Q: What does r²SCAN give for ReWSc (Imma)?
A: The transport spin polarisation P$_t$ (negative for minority spin) is 0.0 %.